crystal, theory, remark, result
Fd3̄m Ge(100)/Aem2 Bi₂TeO₅(100) heterojunction, r2SCAN+rVV10 with HSE06 band edges, -, valence-band edge of Ge above that of Bi₂TeO₅ 3.15 eV; conduction-band edge of Ge above that of Bi₂TeO₅ 0.731 eV
P2/c GdTaO₄(001)/Cmcm Ta₃N₅(110) heterojunction, r2SCAN+rVV10 with HSE06 band edges, 4f levels left out, valence-band edge of GdTaO₄ above that of Ta₃N₅ -2.55 eV; conduction-band edge of GdTaO₄ above that of Ta₃N₅ 0.813 eV
"Fm3̄m Mg₂Sn(111)/F4̄3m InP(100) heterojunction, fit 4", r2SCAN+rVV10 with HSE06 band edges, -, valence-band edge of Mg₂Sn above that of InP 0.939 eV; conduction-band edge of Mg₂Sn above that of InP -0.401 eV
I4/mmm KrF2(101) on P3221 SiO2(10-10), r2SCAN+rVV10 with HSE06 band edges, -, valence-band edge of KrF₂ above that of SiO₂ 0.539 eV; conduction-band edge of KrF₂ above that of SiO₂ -2.68 eV
F4̄3m GaN(110)/P4̄m2 InGaSb₂(100) [zincblende (110)] heterojunction, r2SCAN+rVV10 with HSE06 band edges, -, valence-band edge of GaN above that of InGaSb₂ -2.07 eV; conduction-band edge of GaN above that of InGaSb₂ 0.819 eV
F4̄3m ScPdSb(110)/Fm3̄m Ba₂MgWO₆(110) heterojunction, r2SCAN+rVV10 with HSE06 band edges, -, valence-band edge of ScPdSb above that of Ba₂MgWO₆ 4.04 eV; conduction-band edge of ScPdSb above that of Ba₂MgWO₆ 0.152 eV
Fm-3m BaTe(100) on F-43m ZnS(110), r2SCAN+rVV10 with HSE06 band edges, -, valence-band edge of BaTe above that of ZnS 1.01 eV; conduction-band edge of BaTe above that of ZnS -0.353 eV
Fm3̄m RbH(100)/Pm3̄m BaSnO₃(100) heterojunction, r2SCAN+rVV10 with HSE06 band edges, -, valence-band edge of RbH above that of BaSnO₃ 0.128 eV; conduction-band edge of RbH above that of BaSnO₃ 1.44 eV
Fm3̄m MgO(100)/F4̄3m AlSb(110) heterojunction, r2SCAN+rVV10 with HSE06 band edges, -, valence-band edge of MgO above that of AlSb -3.38 eV; conduction-band edge of MgO above that of AlSb 1.76 eV
"Pnnm RuP₂(010)/Fd3̄m Si(100) heterojunction, fit 3", r2SCAN+rVV10 with HSE06 band edges, -, valence-band edge of RuP₂ above that of Si -0.834 eV; conduction-band edge of RuP₂ above that of Si -0.904 eV
P4₁2₁2 SiO₂(101)/R3̄m Sr₃V₂O₈(0001) heterojunction, r2SCAN+rVV10 with HSE06 band edges, -, valence-band edge of SiO₂ above that of Sr₃V₂O₈ -0.596 eV; conduction-band edge of SiO₂ above that of Sr₃V₂O₈ 1.73 eV
P3₁21 GeO₂(101̄0)/P6₃mc AlN(112̄0) heterojunction, r2SCAN+rVV10 with HSE06 band edges, -, valence-band edge of GeO₂ above that of AlN -0.973 eV; conduction-band edge of GeO₂ above that of AlN -1.19 eV
R3̄m KLuS₂(101̄4)/F4̄3m InP(110) heterojunction, r2SCAN+rVV10 with HSE06 band edges, -, valence-band edge of KLuS₂ above that of InP -0.767 eV; conduction-band edge of KLuS₂ above that of InP 1.13 eV
Pnma BaCu₂Se₂(001)/P6₃/mmc CaIn₂P₂(101̄2) heterojunction, r2SCAN+rVV10 with HSE06 band edges, -, valence-band edge of BaCu₂Se₂ above that of CaIn₂P₂ -0.621 eV; conduction-band edge of BaCu₂Se₂ above that of CaIn₂P₂ -0.0722 eV
R3̄m CdCN₂(011̄2)/Fm3̄m MgSe(100) heterojunction, r2SCAN+rVV10 with HSE06 band edges, -, valence-band edge of CdCN₂ above that of MgSe -0.829 eV; conduction-band edge of CdCN₂ above that of MgSe 0.232 eV
Pbca PdSe2(001) on F-43m CdSe(110), r2SCAN+rVV10 with HSE06 band edges, -, valence-band edge of PdSe₂ above that of CdSe 0.906 eV